zinc blende AlSb, Mnᵢ center | DFT-HSE06 (remark: the guest may have taken a host atom's site) | distance from the Mn atom to its nearest neighbour, Al (charge -1) 2.51 Å